First-principles data

## SrBaGe4Sb4 (P2/m, monoclinic)
N12 results
elastic Debye temperature: 225.1 K

## Al2SeSTe (Cc, monoclinic)
r2SCAN results
elastic Debye temperature: 266.5 K

## Ga2AuLa (Cmcm, orthorhombic)
PBEsol results
elastic Debye temperature: 265.6 K

## SnCdS2 (P63mc, hexagonal)
PBEsol results
elastic Debye temperature: 172.5 K

## Sr4As2ClBr (P2/m, monoclinic)
PET-OMAD-S (machine-learned potential) results
elastic Debye temperature: 220.1 K

## Li2RbKTe2 (P4mm, tetragonal)
HSE06 results
elastic Debye temperature: 191.8 K

## InGa2BP4 (Amm2)
r2SCAN results
elastic Debye temperature: 439.5 K

## ZnIr3 (I4/mmm, tetragonal)
PBEsol results
elastic Debye temperature: 373.0 K

## NbRbCsI6 (F-43m, cubic)
PET-OMAD-S (machine-learned potential) results
elastic Debye temperature: 114.8 K

## Y3Mn4Sn4 (Immm)
PET-OMat-S (machine-learned potential) results
elastic Debye temperature: 267.1 K

## CaIrZn2 (Cmcm)
PET-OMat-S (machine-learned potential) results
elastic Debye temperature: 219.9 K

## ordered Ga0.8Al0.2As (Cm, monoclinic)
MACE-MPA-0 (machine-learned potential) results
elastic Debye temperature: 307.4 K

## Ir5Ta (Cmmm, orthorhombic)
PBEsol results
elastic Debye temperature: 429.2 K

## Zn5S2SeTe2 (Cm, monoclinic)
PBEsol results
elastic Debye temperature: 273.2 K

## RbTiSe2 (C2/c)
PBEsol results
elastic Debye temperature: 149.6 K

## RhAl3 (Pnma)
PET-OMat-S (machine-learned potential) results
elastic Debye temperature: 410.4 K

## Cd4Mg4S4TeSe3 (I4/mmm, tetragonal)
PET-MAD-S 1.6 (machine-learned potential) results
elastic Debye temperature: 319.7 K

## Cu5Pt4Ge (P-1, triclinic)
PBEsol results
elastic Debye temperature: 298.5 K

## Mo2Sn3Te10 (C2/m)
MACE-MPA-0 (machine-learned potential) results
remark: doubtful: it relaxed to a cell whose proportions differ from the given one's by over 8%
elastic Debye temperature: 139.0 K

## NiRuMo (P21/m, monoclinic)
PBEsol results
elastic Debye temperature: 463.3 K

## MgHf5Ni6 (Immm)
MACE-MPA-0 (machine-learned potential) results
elastic Debye temperature: 253.2 K

## Zn6Ag2Ir (C2/m, monoclinic)
SevenNet-l3i5 (machine-learned potential) results
elastic Debye temperature: 186.1 K

## Sc5YS6 (C2/m, monoclinic)
PBEsol results
elastic Debye temperature: 472.8 K

## Sn2Rb2KCl8 (P-1, triclinic)
MACE-MPA-0 (machine-learned potential) results
elastic Debye temperature: 142.3 K

## Al3PtSr (Fmm2, orthorhombic)
HSE06 results
elastic Debye temperature: 314.1 K

## Sn2Ge3SiC2 (Pm, monoclinic)
PET-OMat-S (machine-learned potential) results
elastic Debye temperature: 264.3 K

## NiNa2Se2 (Cmc21, orthorhombic)
MACE-MPA-0 (machine-learned potential) results
elastic Debye temperature: 206.8 K

## Zn5NiSc6 (Cmmm, orthorhombic)
PBEsol results
elastic Debye temperature: 377.6 K

## Ga2GeSe (I-42d, tetragonal)
PBEsol results
elastic Debye temperature: 286.8 K

## AuTa4 (Fmmm, orthorhombic)
PBEsol results
elastic Debye temperature: 218.2 K

## Ga2AlAsTeS2 (Cm)
r2SCAN results
elastic Debye temperature: 293.9 K

## LaAgZn2 (Pnma)
PBEsol results
elastic Debye temperature: 225.6 K